* a-In–Ga–Zn–O with cation ratio In:Ga:Zn = 5:1:6, O atom (bonded to 2 In and 2 Zn; 3.47 Å from the defect) at an O vacancy holding two H (charge 0; as one H on metal and a hydroxyl; the missing O was bonded to 2 In and 1 Ga; nearest metals Ga at 1.9 Å, In at 2.3 Å, In at 2.5 Å, Zn at 3.2 Å and Zn at 3.8 Å): DFT (r2SCAN) (remark: such values missed their lab check; a learned potential made the glass; it may ionize in a larger cell) nuclear quadrupole coupling constant C_Q of ¹⁷O 1.49 MHz, electric field gradient asymmetry parameter 0.84
* hydroxylated bixbyite In2O3(111), with 3.4 bridging OH per nm², reaction O-H* + Ta(NMe2)5 → O-Ta(NMe2)4* + HNMe2 (first ligand exchange), 1.78 nm² cell: r2SCAN+rVV10 zero-point vibrational contribution to the activation energy out of the adsorbed precursor state -0.07 eV, zero-point correction to ETS, with the separated reactants as the zero of energy -0.07 eV, ZPE correction to the adsorption energy of the unreacted adsorbed state 0.01 eV, change in zero-point energy from the separated reactants to the separated products 0.00 eV